DFT results

- Ta3Mo3N4 (space group P4mm), +1% uniaxial strain along [110]: r2SCAN lowest Γ-point phonon frequency excluding acoustic modes (imaginary reported as negative) 68.24 cm⁻¹
- NbW (space group Cmmm): PBEsol lowest Γ-point phonon frequency excluding acoustic modes (imaginary reported as negative) 168.5 cm⁻¹
- MoTe4W (space group Pmmn), +0.75% uniaxial strain along [001]: rVV10 lowest Γ-point phonon frequency excluding acoustic modes (imaginary reported as negative) 21.61 cm⁻¹
- AlCu3Pt (space group R3m): EAM (force field) lowest Γ-point phonon frequency excluding acoustic modes (imaginary reported as negative) 46.44 cm⁻¹
- HgF2 (space group P42/mnm): PBEsol+D3 (remark: doubtful: it relaxed to a cell whose proportions differ from the given one's by over 8%) lowest Γ-point phonon frequency excluding acoustic modes (imaginary reported as negative) -54.10 cm⁻¹
- Ge2HfO8V (space group C222): MACE-MPA-0 (machine-learned potential) lowest Γ-point phonon frequency excluding acoustic modes (imaginary reported as negative) 109.9 cm⁻¹
- MgReS6Sr2 (space group Fm-3m): MACE-MPA-0 (machine-learned potential) lowest Γ-point phonon frequency excluding acoustic modes (imaginary reported as negative) -99.87 cm⁻¹
- Bi5Pd3Rh3Sb (space group Cm): MACE-MPA-0 (machine-learned potential) lowest Γ-point phonon frequency excluding acoustic modes (imaginary reported as negative) 39.87 cm⁻¹
- AlBIn2N4 (space group Pm): PET-OMat-S (machine-learned potential) lowest Γ-point phonon frequency excluding acoustic modes (imaginary reported as negative) -407.6 cm⁻¹
- omega-phase Ti, +1.6% biaxial strain in the (11-20) plane: PBE lowest Γ-point phonon frequency excluding acoustic modes (imaginary reported as negative) 127.8 cm⁻¹
- GaAlPSb (space group R3m): PET-OMat-S+D3(BJ) (machine-learned potential) lowest Γ-point phonon frequency excluding acoustic modes (imaginary reported as negative) 62.73 cm⁻¹
- STeZn2 (space group P-4m2): PW91 lowest Γ-point phonon frequency excluding acoustic modes (imaginary reported as negative) 64.47 cm⁻¹